First-principles data

| Crystal | Symmetry | System | Theory | Remark | Result |
|---|---|---|---|---|---|
| pyrite-type palladium diselenide | - | Pd-site Mo (MoPd), site fraction 1/8 | HSE06 hybrid DFT | - | substitution energy -0.08 eV |
| Ba2Pd4SnSb3 | C222, No. 21 | Pd-site Ni (NiPd) (site 2 of 3), site fraction 1/12 | HSE06 hybrid DFT | - | D(E) averaged from about 0.4 eV below to about 0.4 eV above EF 0.426 states/eV per atom |
| Co2PtPd | P4/nmm | (100) surface, 5.3 Å film | DFT (PBEsol) | - | work function 5.13 eV |
| (001)-oriented Ba3Pd4Zn4 surface | I-43m, No. 217 | 7.9 Å thick film | optB88-vdW | doubtful: it includes the strain energy of another functional's geometry | surface formation energy 0.90 J/m^2 |